DFT results

With HSE, we obtain for I substituting for Te in Pd2Te3 in R-3c (1 in 18) an electronic DOS in a window of about ±0.4 eV centered on the Fermi energy of 0.434 states/eV per atom.

With GGA-PBEsol, we obtain for a Sb$_{Ge}$ center in IrGe$_2$ in Fm$\bar{3}$m (on 1 of 16 sublattice sites) an electronic DOS in a window of about ±0.4 eV centered on the Fermi energy of 0.412 states/eV per atom.